- AB-type thermal ALD process for Rh on Rh(111) (A = Rh(C2H4)2(acac), B = HCHO), doses: 10 Pa for 2 s then 100 Pa for 10 s, with 5 s purges, acac: acetylacetonate: a mean-field microkinetic model on optB88-vdW//rev-vdW-DF2 (worse than guessing on published processes) (remark: this model missed its lab check; the model has no sink for the precursor's carbon, so any that stays limits growth; no growth of Rh, with solid C favoured; that may be false, as this functional puts deposition too far uphill) net Rh growth per cycle (100 °C) 0.00 atoms/nm², net Rh growth per cycle (200 °C) 0.013 atoms/nm²